First-principles data

compound, space group, case, functional, remark, result, lab value
Ti2TaMn3, P4/mmm, "(110) surface, 6.3 Å film", DFT-PBEsol, -, average DOS within approximately ±0.2 eV of the Fermi level 1.080 states/eV per atom; degree of spin polarisation around E_F -38.63 %; largest on-site spin moment 2.099 μ_B, -
Pd2AuBi4, R-3m, "(10-11) surface, 3.9 Å film", hybrid DFT (HSE06), -, calculated energy band gap 0.00 eV, -
(100)-oriented BaAg2SnS2Se2 surface, C2, 8.2 Å film, vdW-DF-C09, doubtful: it includes the strain energy of another functional's geometry, surface energy σ 0.47 J m⁻², -
(100)-oriented Ag3Cu surface, P4/nmm, 8.5 Å film, DFT (r2SCAN), -, surface energy σ 1.19 J m⁻², -
GeSbTe, Pnna, "atomically thin sheet, 1 layer", HSE06+D3(BJ), -, calculated minimum direct energy gap 1.992 eV; directional harmonic mean hole mass ⟨1/m_h*⟩⁻¹ 0.649 m_0, -
V8Co, I4/mmm, "(110) surface, 18.5 Å film", DFT (LDA), -, work function 5.23 eV, -
SrIr2Ge2, I4/mmm, "Pt substituting for Ir, 1 in 10", hybrid DFT (HSE06), -, ΔE_sub -0.12 eV, -
Na2PbMnCl6, R3, "V_{Na}^{0} defect (site 1 of 2), 30-atom cell", hybrid DFT (HSE06), -, mean outward relaxation of the nearest neighbours around the defect 0.063 Å; maximum host-atom displacement 0.374 Å, -
Ba2GeO4, Ama2, -, DFT (r2SCAN), -, ΔH_f -2.69 eV atom⁻¹, -
AgAl5, P-3m1, "(10-10) surface, 12.4 Å film", DFT (r2SCAN), -, work function 4.33 eV, -
NbSi3C4, Pm, "P substituting for C (site 1 of 8), 1 in 16", DFT (r2SCAN), -, ΔE_sub 1.53 eV, -
CaRu2P2, I4/mmm, "neutral C interstitial, 25-atom cell", DFT (LDA), -, average DOS within approximately ±0.4 eV of the Fermi level 0.348 states/eV per atom, -
(100)-oriented Bi2SSe2 surface, Pnma, 11.5 Å film, hybrid DFT (HSE06), -, surface energy σ 0.08 J m⁻², -
Ag2Cu, C2/m, "Cd substituting for Ag (site 3 of 3), 1 in 24", SG4, doubtful: it includes the strain energy of another functional's geometry, ΔE_sub -0.31 eV, -
(10-10)-oriented TiIr3 surface, P63/mmc, 9.5 Å film, PET-MAD-S 1.6 (machine-learned potential), -, surface energy σ 2.95 J m⁻², -
WTi2Si2C5, R3m, "N_{C} defect (site 3 of 5), 1 in 20", DFT-PBEsol, -, ΔE_sub -2.75 eV, -
hexagonal GeSb4Te7, P-3m1, -, hybrid DFT (HSE06), -, calculated widest gap in the density of states around E_F 0.575 eV; calculated E_LUMO − E_HOMO 0.575 eV, "GeSb4Te7 (amorphous): optical gap = 0.5 eV (film, optical transmission)"
Nb6PtGe, Pm-3, "V_{Ge}^{0} defect, 32-atom cell", r2SCAN+SOC, -, average DOS within approximately ±0.4 eV of the Fermi level 1.042 states/eV per atom, -
KSrSb, P63/mmc, "Ca_{K} defect, 1 in 16", r2SCAN+rVV10, doubtful, ΔE_sub 0.76 eV, -
(10-10)-oriented Sr6RhSb2 surface, P-62m, 15.0 Å film, DFT-PBEsol, doubtful, average DOS within approximately ±0.2 eV of the Fermi level 0.566 states/eV per atom, -
Ti6Ni7Al16, Fm-3m, "Zn substituting for Al (12-fold site), 1 in 16", DFT (r2SCAN), -, average DOS within approximately ±0.4 eV of the Fermi level 0.390 states/eV per atom, -
M-type LuTaO4, -, "Ca_{Ta} defect, 1 in 4", WC, -, net spin magnetic moment per cell 3 μ_B; largest on-site spin moment 0.594 μ_B, -
Cu8GaSi2, Immm, -, hybrid DFT (HSE06), -, calculated energy band gap 0.00 eV, -
ordered Mg0.5Cd0.5IrRhAl, P-4m2, -, PBEsol+DMFT, -, highest long-lived on-site d-electron moment in the paramagnetic (PM) phase 0.055 μ_B; highest instantaneous on-site magnetic moment of the d electrons 1.096 μ_B; quasi-particle mass in units of the bare band mass 1.052, -
Nb12Ga6BC5, P-31m, -, BEEF-vdW, -, cell volume per atom 14.7 Å³/atom, -
ScPdGa4, P21/m, "Ge_{Ga} defect (5-fold site), 1 in 16", hybrid DFT (HSE06), -, average DOS within approximately ±0.4 eV of the Fermi level 0.243 states/eV per atom, -
Sc6RuP2, P-62m, -, MACE-MPA-0 (machine-learned potential), -, cell volume per atom 19.2 Å³/atom, -
HfZrN2O, I4mm, "V_{Zr}^{0} defect, 25-atom cell", DFT-PBEsol, "doubtful: the moment doesn't fit the electron count, so bands are partly filled on this k-mesh", net spin magnetic moment per cell 2.938 μ_B; largest on-site spin moment 0.371 μ_B, -
Nb2Pd, Fmmm, -, DFT (r2SCAN), -, cell length a 3.602 Å; unit-cell edge length b 4.278 Å; unit cell dimension c 13.07 Å, -
NbW3Mo8, Cmmm, -, hybrid DFT (HSE06), doubtful: it includes the strain energy of another functional's geometry, ΔH_f -0.03 eV atom⁻¹, -
(100)-oriented Cs2RbNbOF5 surface, I4mm, 6.6 Å film, r2SCAN+D3(BJ)-ATM, -, surface energy σ 0.34 J m⁻², -
(100)-oriented KBiO2 surface, C2/c, 9.6 Å film, DFT (LDA), -, surface energy σ 0.73 J m⁻², -